DFT results

BKS (force field) predicts that the (0 0 1) face of moganite (SiO2) (10.3-Å-thick slab) (remark: doubtful) has a γ_surf of 3.07 J m⁻². Measurements on SiO2 (phase not stated) find a mean surface energy of 0.287 J/m² (surface free energy in vacuo).
DFT-PBEsol gives the (100) surface of Ni2Si (Pnma) (9.8 Å film) a γ_surf of 2.12 J m⁻².
DFT-PBE predicts that the trigonal Co2NiSiGe(11-20) surface (P3m1, trigonal) (7.6-Å-thick slab) (remark: doubtful: it includes the strain energy of another functional's geometry) has a γ_surf of 1.68 J m⁻².
rev-vdW-DF2 predicts that the orthorhombic AlCuTi2(1 1 0) surface (Pmmm, orthorhombic) (4.6-Å-thick slab) has a γ_surf of 1.88 J m⁻².